Simulation summary

According to AM05, AgIn (P-3m1) (remark: doubtful: the k-mesh, or the interpolation on it, may be too coarse) has an electronic DOS in a window of about ±0.2 eV centered on the Fermi energy of 0.422 states/eV per atom and a mean magnitude of the group velocity on the Fermi surface of 8.625 10⁵ m/s.